DFT results

[LAK] Ba2SnTaO6 (P4/mmm, no. 123) (remark: doubtful: it includes the strain energy of another functional's geometry): formation energy = -2.87 eV/atom
[DFT-PBEsol] WSi2 (Fm-3m, no. 225) (remark: doubtful: it includes the strain energy of another functional's geometry): formation energy = 0.49 eV/atom; vs expt.: WSi2 (I4/mmm): formation enthalpy -22.2 kcal/mol (298 K, listed as formation energy)